First-principles data

DFT (PBEsol) run on Mg3InPt4Zn4 (Pmm2, #25) finished: mean distance from In to its 16 nearest neighbours = 3.065 Å